Compound; Space group; System; Theory; Remark; Result
La₂NiSn₄ (110); Amm2, no. 38; 8.0 Å thick film; GGA-PBEsol; -; work function Φ 3.62 eV
Fe₂Co₃Pt₃Ni₄; P1̄, no. 2; -; MACE-MPA-0 (machine-learned potential); -; ΔE_mix vs. P1̄ FePt₃Ni₂ and P1̄ FeCo₃Ni₂ -5.373 meV/atom
Ir₂Rh (0001); P3̄m1, no. 164; 13.2 Å thick film; vdW-DF; -; surface formation energy 2.46 J m⁻²
ordered Hg₀.₂₅Zn₀.₇₅Te; Cm, no. 8; -; MACE-MPA-0 (machine-learned potential); -; lowest zone-center optical phonon frequency (negative if imaginary) 27.66 1/cm
Pt₂AuTe₃; P3̄m1, no. 164; sulfur incorporated on the tellurium sublattice, 1 out of 18; r²SCAN; -; density of electronic states g(E) within roughly 0.4 eV on either side of the Fermi level 0.364 states/eV per atom
Ag₂₁Al₂Sn; Immm, no. 71; -; MACE-MPA-0 (machine-learned potential); -; volume per atom 18.0 Å³ per atom
AgIn₃P₂Te₂; P4̄m2, no. 115; antimony incorporated on the indium sublattice (next to 2 P and 2 Te), 1 out of 12; HSE; -; "calculated largest gap near E_F 0.244 eV; calculated E_gap (HOMO-LUMO) 0.244 eV"
HfV₆P₄; P6̄m2, no. 187; neutral phosphorus vacancy (9-fold site), 33-atom supercell; HSE; -; density of electronic states g(E) within roughly 0.4 eV on either side of the Fermi level 0.479 states/eV per atom
SrYAgSe3; C2/m; neutral Ar interstitial, 36-atom cell, from the pure elements; HSE; -; E_f 2.33 eV
PtAu2; I4/mmm; neutral Pt interstitial, 27-atom cell; mBEEF; doubtful; density of electronic states g(E) within roughly 0.4 eV on either side of the Fermi level 0.534 states/eV per atom
Sr₂CaLaIr; P4/mmm, no. 123; -; MS-PBEl; -; density of electronic states g(E) within roughly 0.4 eV on either side of the Fermi level 0.761 states/eV per atom
LaAuAs (112̄0); P6₃/mmc, no. 194; 6.6 Å thick film; HSE; -; calculated E_gap 0.00 eV